{"formula": "antipolar orthorhombic HfO2 (Pbca) with 6.25% of the cations replaced by La and 3.12% of the anions by H", "case": "stress-free, one quasi-random Hf30La2O62H2 cell", "xc": "r2SCAN+rVV10", "mean Bader charge of La [e]": 2.12, "mean Bader charge of Hf [e]": 2.72, "mean Bader charge of O [e]": -1.36, "mean Bader charge of H [e]": -0.63}